1. Ti₆N [P3̄1m, No. 162], (0001) biaxial strain, ε = +1.5%: MS-PBEl electronic density of states near the Fermi level (within about 0.2 eV) 0.759 states/eV per atom, E(ε) − E(0) 5.957 meV/atom, average in-plane stress (tensile positive) 4.024 GPa
2. BaSrZn [P4/mmm, No. 123]: HSE06 electronic density of states near the Fermi level (within about 0.2 eV) 0.786 states/eV per atom
3. PtTe₂ [P3̄m1, No. 164], +0.75% [11̄00]/[112̄0] shear strain: HSE06 electronic density of states near the Fermi level (within about 0.2 eV) 0.311 states/eV per atom, mean Fermi speed 5.386 10⁵ m/s, E(ε) − E(0) 0.250 meV/atom, shear stress 0.425 GPa
4. TaMoZn₄ [F4̄3m, No. 216], at the lattice parameters of ZrMoZn₄: HSE12 electronic density of states near the Fermi level (within about 0.2 eV) 0.255 states/eV per atom
5. Hf₂MnAu [P4/mmm, No. 123]: GGA-PBEsol electronic density of states near the Fermi level (within about 0.2 eV) 0.737 states/eV per atom, mean Fermi speed 3.950 10⁵ m/s, VRH shear modulus G 48.10 GPa, VRH Young's modulus 131.6 GPa, c11 262.4 GPa, c12 89.37 GPa
6. Ba2IrCu [R3m], -0.75% biaxial strain in the (0001) plane: GGA-PBEsol electronic density of states near the Fermi level (within about 0.2 eV) 0.487 states/eV per atom, E(ε) − E(0) 1.274 meV/atom, average in-plane stress (tensile positive) -0.802 GPa
7. SrPdAl₃ [I4mm, No. 107], +3.38% [001]/[110] shear strain: LDA electronic density of states near the Fermi level (within about 0.2 eV) 0.456 states/eV per atom, E(ε) − E(0) 2.909 meV/atom, shear stress 1.416 GPa
8. Sn₃SSe₂Te₃ [P3m1, No. 156]: HSE06 electronic density of states near the Fermi level (within about 0.2 eV) 0.336 states/eV per atom
9. WAu [Cmme, No. 67]: r²SCAN electronic density of states near the Fermi level (within about 0.2 eV) 0.533 states/eV per atom, mean Fermi speed 5.244 10⁵ m/s
10. EuCa₃Zn₂ [P4mm, No. 99]: GGA-PBEsol (remark: doubtful) electronic density of states near the Fermi level (within about 0.2 eV) 1.052 states/eV per atom
11. Sn2C3 [I-4m2]: TM electronic density of states near the Fermi level (within about 0.2 eV) 0.075 states/eV per atom
12. fluorite-type PtIn₂, +1.5% [110]/[001] shear strain: N12 electronic density of states near the Fermi level (within about 0.2 eV) 0.381 states/eV per atom, mean Fermi speed 11.32 10⁵ m/s, E(ε) − E(0) 0.574 meV/atom, shear stress 0.492 GPa